formula, space group, system, method, D(E) averaged from about 0.2 eV below to about 0.2 eV above EF [states/eV per atom]
Hf2Zr3C2N3(110) slab, "I4/mmm, tetragonal", 9.2 Å thick film, N12, 0.209